When scheelite lanthanum orthoniobate (+0.8% biaxial strain in the (001) plane) is calculated with TM, the total energy per atom referenced to zero strain is 1.149 meV per atom and the mean in-plane stress σ∥ (positive = tensile) is 1.933 GPa. When potassium yttrium bismuth sulfide (K2YBiS4) (space group P2/m) (+0.75% uniaxial strain along [100]) is calculated with DFT-r2SCAN, the total energy per atom referenced to zero strain is 0.352 meV per atom and the uniaxial normal stress (compression negative) is 0.567 GPa. When In2P2S2Te5Se (space group P1) (+0.5% uniaxial strain along [010]) is calculated with DFT-r2SCAN, the total energy per atom referenced to zero strain is 0.069 meV per atom and the uniaxial normal stress (compression negative) is 0.130 GPa. We ran PET-OMat-S (machine-learned potential) on silver aluminum tin sulfide (AgAlSnS4) (space group I-4) (-0.8% biaxial strain in the (001) plane) and found that its total energy per atom referenced to zero strain is 0.319 meV per atom and its mean in-plane stress σ∥ (positive = tensile) is -0.255 GPa. When monoclinic digallium trisulfide (+1.2% biaxial strain in the (001) plane) is calculated with SevenNet-0 (machine-learned potential), the total energy per atom referenced to zero strain is 0.951 meV per atom and the mean in-plane stress σ∥ (positive = tensile) is 0.540 GPa. We ran DFT-r2SCAN on β-bismuth tetratitanate (+1% uniaxial strain along [010], other dimensions held) and found that its total energy per atom referenced to zero strain is 1.286 meV per atom and its uniaxial normal stress (compression negative) is 3.324 GPa. When elemental silicon-III (+3% uniaxial strain along [001]) is calculated with r2SCANh, the total energy per atom referenced to zero strain is 9.261 meV per atom and the uniaxial normal stress (compression negative) is 5.558 GPa. We ran PET-OMAD-S (machine-learned potential) on Bi2LaO4Br (space group P4/mmm) (+0.8% uniaxial strain along [100]) and found that its total energy per atom referenced to zero strain is 0.626 meV per atom and its uniaxial normal stress (compression negative) is 1.321 GPa. We ran DFT (LDA) on Al5AsSb4 (space group R3m) (+2% uniaxial strain along [1-100]) and found that its total energy per atom referenced to zero strain is 2.764 meV per atom and its uniaxial normal stress (compression negative) is 1.650 GPa. When lithium copper scandium selenide (LiCuSc2Se4) (space group I-42m) (+1.8% shear strain between [100] and [001]) is calculated with rev-vdW-DF2, the total energy per atom referenced to zero strain is 0.302 meV per atom and the shear component of the stress tensor is 0.215 GPa. We ran rVV10 on CuAu-ordered copper aluminum selenide (+1.6% uniaxial strain along [110], other dimensions held) and found that its total energy per atom referenced to zero strain is 1.100 meV per atom and its uniaxial normal stress (compression negative) is 0.988 GPa. We ran r2SCAN+D3(BJ)-ATM on Al2PSb (space group Pmc2_1) (-1.2% uniaxial strain along [001]) and found that its total energy per atom referenced to zero strain is 1.538 meV per atom and its uniaxial normal stress (compression negative) is -1.685 GPa. When HfTiO4 (hafnium titanate) (space group I4_1md) (+3.6% uniaxial strain along [001]) is calculated with DFT-PBEsol, the total energy per atom referenced to zero strain is 16.54 meV per atom and the uniaxial normal stress (compression negative) is 12.62 GPa. When InKC2O6 (space group R-3) (+0.8% biaxial strain in the (0001) plane) is calculated with DFT-PBEsol, the total energy per atom referenced to zero strain is 0.586 meV per atom and the mean in-plane stress σ∥ (positive = tensile) is 0.895 GPa. When cristobalite-type aluminium orthophosphate (space group I-4) (+2.25% uniaxial strain along [100], other dimensions held) is calculated with DFT-r2SCAN, the total energy per atom referenced to zero strain is 1.250 meV per atom and the uniaxial normal stress (compression negative) is 1.606 GPa. We ran DFT-PBEsol on Pb3SnS4 (space group R-3m) (-1.2% biaxial strain in the (0001) plane) and found that its total energy per atom referenced to zero strain is 1.896 meV per atom and its mean in-plane stress σ∥ (positive = tensile) is -1.012 GPa.